Computed values

| Compound | Symmetry | System | Method | Result |
|---|---|---|---|---|
| Al₂InIr₃ (110) surface | P4/mmm | 4.2 Å thick film | MS1 | N(E) within ~0.2 eV of EF 0.825 states/eV per atom |
| Cr₃N (112̄0) surface | P6₃22 | 4.6 Å thick film | r²SCAN | nearest-neighbor distance averaged over all atoms 1.902 Å; vertical distance between the film's topmost and bottommost nuclei 3.289 Å; smallest interatomic separation 1.846 Å |